DFT results

At the PBEsol level, Rb₄Br₃Cl (Pm3̄m, #221) shows a hole mass (harmonic mean over directions) of 1.366 m_e, a shear modulus (Hill average) of 7.24 GPa, a Young's modulus (Hill average) of 18.62 GPa, a highest zone-centre vibration of the computed cell of 97.65 cm⁻¹, an energy of mixing from RbCl and RbBr in the Fm-3m structure of 5.968 meV/atom and a Poisson's ratio (Hill average) of 0.286. At the r2SCAN level, GaBNP (P3m1, #156) (+1.5% equibiaxial strain in (0001)) shows a hole mass (harmonic mean over directions) of 0.381 m_e, an energy relative to the unstrained cell of 7.104 meV/atom and a mean in-plane stress, positive in tension of 6.146 GPa. According to LDA, vacancy-ordered double perovskite cesium hexachlorotellurate(IV) has a hole mass (harmonic mean over directions) of 2.020 m_e. At the PBEsol level, magnesium monoxide (MgO) (Fm3̄m, #225) (under 1.5 GPa) shows a hole mass (harmonic mean over directions) of 0.845 m_e, a shear modulus (Hill average) of 128.4 GPa, a Young's modulus (Hill average) of 305.4 GPa, an elastic constant C11 of 305.5 GPa and an elastic constant C12 of 92.78 GPa. In experiments on MgO (Fm-3m) at ambient pressure, the shear modulus is 132 GPa (298 K). In experiments on MgO (cubic, Fm-3m) at ambient pressure, the Young's modulus is 300 GPa (polycrystal, 293 K). In experiments on MgO (periclase, Fm-3m) at ambient pressure, the C11 is 286 GPa (single crystal, 298 K). In experiments on MgO (rock salt, Fm-3m) at ambient pressure, the C12 is 96.5 GPa (single crystal, 293 K). According to GLLB-SC, half-Heusler TiPdSn (F-43m) has a hole mass (harmonic mean over directions) of 0.653 m_e. According to PBEsol, chalcopyrite silver aluminum ditelluride has a hole mass (harmonic mean over directions) of 0.227 m_e, a shear modulus (Hill average) of 17.58 GPa, a Young's modulus (Hill average) of 47.21 GPa, an elastic constant C11 of 66.19 GPa, an elastic constant C12 of 42.24 GPa and an elastic constant C13 of 42.94 GPa. According to PBEsol, CuAu-ordered Ga2PAs (P-4m2) has a hole mass (harmonic mean over directions) of 0.143 m_e, a shear modulus (Hill average) of 47.83 GPa, a Young's modulus (Hill average) of 119.0 GPa, an elastic constant C11 of 150.1 GPa and an elastic constant C12 of 27.44 GPa. According to MS2, sphalerite zinc monoselenide has a hole mass (harmonic mean over directions) of 0.267 m_e. When it is measured, the hole mass is 0.6 m_e (zincblende). According to AM05, KZnSb (P6̄m2, #187) has a hole mass (harmonic mean over directions) of 0.119 m_e. At the PBE level, RbKF2 (P4/mmm) (remark: doubtful) shows a hole mass (harmonic mean over directions) of 2.800 m_e. At the RPBE+D3 level, B3 beryllium telluride (uniaxially strained by +2% along [111]) shows a hole mass (harmonic mean over directions) of 0.276 m_e. At the WC level, Ca₂PCl (R3̄m, #166) shows a hole mass (harmonic mean over directions) of 0.697 m_e.